one N atom replacing one O atom in a-InGaZnO₄ at a reduced density of 5.53 g/cm³, at EF = E_CBM, against ½N₂ and ½O₂ | HISS (remark: a learned potential made the glass; not checked against measurements, and a related check on crystals missed; a single hole may be bound too weakly) | σ(E_f) over sites, q = 0: 0.23 eV